DFT results

Within PBE0-D3(BJ)//ωB97X-D3(BJ), the gas-phase dissociation Nb(NtBu)(NEt2)2 → Nb(NtBu)(NEt2) + NEt2 (remark: not checked against measurements; a ground state's spin is unsure) is found to have a BDE at 0 K of 3.77 eV.
Bis(ethylcyclopentadienyl)ruthenium adsorbed on a full inhibitor layer of benzotriazole (bound by benzotriazole + OH* → C6H4N3* + H2O; 2.1 per nm²) on amorphous SiO2 with 4.1 OH per nm² (1.45 nm² cell) was studied in transition-state theory on ωB97M-V//r2SCAN+rVV10 (remark: not checked against measurements; one patch of a glass that a learned potential made; the slab has a lower form; with estimated vibrations), where its Arrhenius E_a for molecular desorption at 250 °C equals 1.08 eV, its log10 of the rate coefficient for molecular desorption in s⁻¹ at 150 °C equals 5.3, its log10 of the rate coefficient for molecular desorption in s⁻¹ at 250 °C equals 7.8 and its log10 of the rate coefficient for molecular desorption in s⁻¹ at 350 °C equals 9.5.